Calculated properties

- MgCuPI in Pmm2, Te substituting for P, 12.5% Te: LDA (remark: doubtful) average DOS within approximately ±0.4 eV of the Fermi level 0.342 states/eV per atom